At the PBE level, Ti4TaNbMoAl9 in No. 47 (remark: doubtful: it includes the strain energy of another functional's geometry) shows an energy of mixing from Ti4TaNb2Al9 and Ti4TaMo2Al9 in the Pmmm structure of -9.977 meV/atom.